DFT results

r2SCAN meta-GGA run on Co3Ga2 (space group P4/mmm) finished: elastic constant C11 = 234 GPa, elastic constant C12 = 139 GPa, elastic constant C13 = 168 GPa, elastic constant C33 = 218 GPa, elastic constant C44 = 120 GPa, elastic constant C66 = 133 GPa
r2SCAN meta-GGA run on Ir3La2Ca3O14 (space group C2/m) finished: elastic constant C11 = 263 GPa, elastic constant C12 = 109 GPa, elastic constant C13 = 95.9 GPa, elastic constant C22 = 296 GPa, elastic constant C23 = 95.9 GPa, elastic constant C33 = 219 GPa